First-principles data

Q: What does r2SCAN give for La3RhPt intermetallic (space group P21/m)?
A: The calculated electronic band gap is 0.00 eV.

Q: What does HSE06 give for Ca2CrTaO6 (calcium chromium tantalum oxide) (space group I4/m)?
A: The calculated electronic band gap is 4.05 eV.

Task: estimate the HSE06 result for Li2AgScBr6 (lithium silver scandium bromide) (space group R3).
Answer: calculated electronic band gap 3.84 eV

Q: What does r2SCAN give for PdRuF6 (palladium ruthenium fluoride) (space group P-31c)?
A: The calculated electronic band gap is 0.52 eV.

Q: What does HSE06 give for Ca2LaUS6 (calcium lanthanum uranium sulfide) (space group R3)?
A: The calculated electronic band gap is 2.82 eV.

Task: estimate the HSE06 result for Rb2KHgF6 (rubidium potassium mercury fluoride) (space group P-1).
Answer: calculated electronic band gap 1.62 eV

Q: What does r2SCAN give for Au3GaSi (gold gallium silicide) (space group Cmcm)?
A: The calculated electronic band gap is 0.00 eV.

Task: estimate the HSE06 result for Tb7RhI12 (space group R-3) (remark: 4f levels left out).
Answer: calculated electronic band gap 0.45 eV

Task: estimate the r2SCAN+U result for Rb3Mn4F12 (space group Im-3m).
Answer: calculated electronic band gap 0.00 eV

Q: What does r2SCAN+rVV10 give for C12H12BF2N3O (space group P-1)?
A: The calculated electronic band gap is 2.72 eV.

Q: What does GW (G0W0@r2SCAN) give for LuSBr (space group Pmmn)?
A: The calculated electronic band gap is 4.62 eV.

Task: estimate the HSE06 result for SrCaAl4O8 (space group Imm2).
Answer: calculated electronic band gap 6.04 eV

Q: What does r2SCAN+rVV10 give for Fr2Ag2TiSe4 (francium silver titanium selenide) (space group C222)?
A: The calculated electronic band gap is 1.60 eV.

Q: What does r2SCAN give for YNb3Fe8 intermetallic (space group P3m1)?
A: The calculated electronic band gap is 0.00 eV.

Q: What does HSE06 give for CrTeSe (space group C2/m)?
A: The calculated electronic band gap is 0.00 eV.

Q: What does r2SCAN give for CoRuSb4 (space group P2/m)?
A: The calculated electronic band gap is 0.13 eV.